{"formula": "Hf2Ni6Al", "sg": "P-3m1", "xc": "r2SCAN meta-GGA", "spectral width of the hyperbolic regime [eV]": 0.00, "mean imaginary dielectric constant ε₂ due to interband transitions at wavelengths of 800 to 2500 nm": 43}
{"formula": "Ce5Si3", "sg": "P6_3/mcm", "xc": "r2SCAN meta-GGA", "NN Ce–Si separation [Å]": 3.01, "NN Ce–Ce separation [Å]": 3.15}